Simulation summary

| Crystal | System | Functional | Remark | Gallium-71 quadrupolar coupling C_Q [MHz] |
|---|---|---|---|---|
| amorphous InGaZnO4 (cooled at 270 K/ps) | Ga atom (bonded to 4 O at 1.80 to 1.92 Å), defect-free, quenched sample 3 | r²SCAN with semicore states | such values missed their lab check; a learned potential made the glass | 21.1 |